Computed values

crystal; space group; theory; maximum local spin moment [Bohr magnetons]
LaBi2FeO6; R3; r²SCAN+rVV10; 4.080